Calculated properties

| formula | symmetry | case | functional | remark | result |
|---|---|---|---|---|---|
| Ti$_2$CuAg$_3$ | P$\bar{6}$m2 | - | LDA (VWN) | doubtful: it includes the strain energy of another functional's geometry | mixing energy relative to TiCu$_2$ and TiAg$_2$ in the P6/mmm structure 33.62 meV atom⁻¹ |
| TiMo$_7$ | P4/mmm | -2% isotropic strain within the (001) plane | BLYP | - | density of electronic states g(E) within roughly 0.2 eV on either side of the Fermi level 0.527 states/eV per atom |
| Zr$_3$ScAg$_4$ | I4mm | - | HSE12 | - | density of electronic states g(E) within roughly 0.2 eV on either side of the Fermi level 0.458 states/eV per atom |
| Ag$_2$HgSiOTe$_3$ | Cm | - | DFT-HSE06 | - | calculated direct gap E$_g$,dir 1.333 eV |
| Cu$_2$CdSnS$_2$Se$_2$ | C2 | -0.75% isotropic strain within the (001) plane | DFT-PBEsol | without LO-TO splitting | highest Γ-point phonon frequency 324 cm⁻¹ |
| RbTaF$_6$ | Fm$\bar{3}$m | +2% [111] uniaxial strain | G0W0+BSE | - | exciton binding energy (lowest direct state) 4.923 eV; energy of the first bright exciton 7.186 eV; n at 589 nm including e–h interaction 1.324 |
| AgSbO$_3$ | C2/m | - | DFT-r2SCAN | - | density 6.526 g/cc; average nearest-neighbor distance 2.064 Å; a-axis lattice constant 5.392 Å; b-axis lattice constant 9.199 Å; unit-cell edge length c 6.246 Å; average Sb-site bond length (6 nearest neighbors) 2.002 Å |
| In2GaAl3P6 | P31m | - | DFT (LDA) | - | average volume per atom 21 Å^3/atom |
| Li$_6$YLuAs$_4$ | C2/m | - | DFT-r2SCAN | - | E$_f$ -1.1 eV per atom |
| Cd$_2$AlNO$_2$ | Cmc2$_1$ | - | MACE-MPA-0 (machine-learned potential) | - | E$_f$ -1.3 eV per atom |
| ZrSc2Fe3Pt6 | C2/m | - | HISS | - | average volume per atom 16 Å^3/atom |
| WMoO6 | R3m | +1% uniaxial strain along [0001] | DFT-HSE06 | - | a-axis lattice constant 5.370 Å; unit-cell edge length c 13.49 Å; density 5.558 g/cc; average nearest-neighbor distance 1.756 Å; minimum first-shell distance around Mo 1.748 Å; maximum first-shell Mo–neighbour separation r$_{max}$ 1.748 Å |
| tetragonal Rh2ZnB2 | I4/mmm, #139 | - | DFT-r2SCAN | - | density 8.954 g/cc; average nearest-neighbor distance 2.208 Å; a-axis lattice constant 2.932 Å; unit-cell edge length c 12.63 Å; average Zn-site bond length (8 nearest neighbors) 2.623 Å |
| Cd4Zn3S5Te2 | R3m | at 4.5 GPa | PET-MAD-S 1.6 (machine-learned potential) | - | average volume per atom 24 Å^3/atom |
| GaAl2P2Sb | I-4m2 | - | DFT-r2SCAN | - | average volume per atom 23 Å^3/atom |
| Li2O | P42/mnm | -3.6% biaxial strain in the (110) plane | rigid-ion Morse (force field) | - | energy difference ΔE with respect to the unstrained lattice 25.19 meV atom⁻¹; half-trace of the in-plane stress tensor (compression negative) -12.47 GPa |